First-principles data

With HSE06 at r2SCAN's lattice, we obtain for the C–Nb complex (C_O–Nb_Hf) in baddeleyite-type hafnium oxide (C1-symmetric defect at the 3-fold O site, q = +2) a bond length r(C–O) in the defect centre of 1.397 Å. With r2SCAN+rVV10, we obtain for a C atom (bonded to O and Cr; one of 5 alike) of intact adsorbed Cr(CO)6 on bare Si(100), with buckled dimers (p(2×2)) (coverage 0.85 per nm²) a d_C-O of 1.15 Å, a d_C-Cr of 1.89 Å and a height above the topmost non-hydrogen atom of the adsorbate-free surface of 2.1 Å.